Simulation summary

We ran r2SCAN+rVV10 on the bismuth gallium titanium sulfide BiGaTiS$_5$ (space group #11) and found that its magnetization M is 0.0 μB per atom.